At the GGA-PBE level, TaTiCo6Al4 (space group Pmm2) (-1.5% biaxial strain in the (001) plane) shows a longest distance from Ta to its first shell of neighbours of 2.557 Å and a strain normal to the (001) plane of 1.499 %.
At the GGA-PBEsol level, M'-type YTaO4 (biaxially strained by +0.5% in the (100) plane) shows a longest distance from Ta to its first shell of neighbours of 2.196 Å and a strain normal to the (100) plane of -0.340 %.
According to GGA-PBEsol, Li2TaNbO6 (space group C2) (-1% biaxial strain in the (100) plane) has a longest distance from Ta to its first shell of neighbours of 2.020 Å and a strain normal to the (100) plane of 0.121 %.
According to r²SCAN, TaNb5N6 (space group Imm2) (-1% uniaxial strain along [001]) has a longest distance from Ta to its first shell of neighbours of 2.223 Å and a mean transverse strain of 0.216 %.
According to r²SCAN, monoclinic TiTa2NbN4 (space group P2/m) (under 1.5 GPa) has a longest distance from Ta to its first shell of neighbours of 2.213 Å and a change in volume of -0.457 %.
At the GGA-PBE level, orthorhombic Ta2VNbO10 (space group Amm2) (under 20 GPa) shows a longest distance from Ta to its first shell of neighbours of 1.982 Å and a change in volume of -18.06 %.
At the GGA-PBEsol level, orthorhombic AlTaO4 (space group Pbcn) (biaxially strained by -0.5% in the (010) plane) shows a longest distance from Ta to its first shell of neighbours of 2.077 Å and a strain normal to the (010) plane of 0.415 %.
According to GGA-PBE, Ta2O5 (space group Pmmn) (-1.5% uniaxial strain along [001]) has a longest distance from Ta to its first shell of neighbours of 2.230 Å and a mean transverse strain of 0.184 %.
At the r²SCAN level, monoclinic Ta6CN2 (space group C2/m) (biaxially strained by -1.2% in the (001) plane) shows a longest distance from Ta to its first shell of neighbours of 2.185 Å and a strain normal to the (001) plane of 1.338 %.
According to r²SCAN, monoclinic TaNb2N3 (space group C2/m) (under 5 GPa) has a longest distance from Ta to its first shell of neighbours of 2.189 Å and a change in volume of -1.598 %.
According to GGA-PBE, orthorhombic TiTa3NbC5 (space group Imm2) (-0.75% uniaxial deformation along [001]) has a longest distance from Ta to its first shell of neighbours of 2.237 Å and a mean transverse strain of 0.172 %.
At the DFT-LDA level, orthorhombic TaNbMo2Ni12 (space group Pmm2) (biaxially strained by -1.5% in the (001) plane) shows a longest distance from Ta to its first shell of neighbours of 2.580 Å and a strain normal to the (001) plane of 1.365 %.
According to r²SCAN, orthorhombic Ta2NbW3 (space group Cmmm) (biaxially strained by -2% in the (001) plane) has a longest distance from Ta to its first shell of neighbours of 2.809 Å and a strain normal to the (001) plane of 2.542 %.
At the GGA-PBEsol level, TaWAs2 (space group Pmm2) (-0.5% uniaxial strain along [001]) shows a longest distance from Ta to its first shell of neighbours of 2.583 Å and a mean transverse strain of 0.135 %.
According to DFT-LDA, orthorhombic TiTaGe2Si2 (space group F222) (biaxially strained by +0.8% in the (001) plane) has a longest distance from Ta to its first shell of neighbours of 2.833 Å and a strain normal to the (001) plane of -0.371 %.
According to GGA-PBE, TaVO5 (space group Pm) (at 6 GPa) has a longest distance from Ta to its first shell of neighbours of 2.086 Å and a change in volume of -7.040 %.
According to r²SCAN, monoclinic LaTaO4 (space group P2/c) (-0.5% uniaxial deformation along [001]) has a longest distance from Ta to its first shell of neighbours of 2.212 Å and a mean transverse strain of 0.183 %.
According to GGA-PBEsol, monoclinic Sr2AlTaO6 (space group C2/m) (-1.5% uniaxial deformation along [010]) has a longest distance from Ta to its first shell of neighbours of 1.985 Å and a mean transverse strain of 0.349 %.
According to GGA-PBE, orthorhombic AgLiTa2O6 (space group Cmmm) has a longest distance from Ta to its first shell of neighbours of 2.006 Å.
At the GGA-PBE level, orthorhombic CrTaO4 (space group Cmmm) (biaxially strained by -3% in the (001) plane) shows a longest distance from Ta to its first shell of neighbours of 2.011 Å and a strain normal to the (001) plane of 1.959 %.
According to GGA-PBE, monoclinic TaWTiN3 (space group Cm) (-0.5% uniaxial deformation along [010]) has a longest distance from Ta to its first shell of neighbours of 2.213 Å and a mean transverse strain of 0.108 %.
According to GGA-PBEsol, gamma-TaNO (-0.5% uniaxial deformation along [010]) has a longest distance from Ta to its first shell of neighbours of 2.323 Å and a mean transverse strain of 0.150 %.
According to r²SCAN, orthorhombic TaNbO5 (space group Pmc21) (biaxially strained by -2.25% in the (001) plane) has a longest distance from Ta to its first shell of neighbours of 2.047 Å and a strain normal to the (001) plane of 1.243 %.
At the r²SCAN level, VTaGe4 (space group Pmc21) (+2% uniaxial strain along [001]) shows a longest distance from Ta to its first shell of neighbours of 2.932 Å and a mean transverse strain of -0.537 %.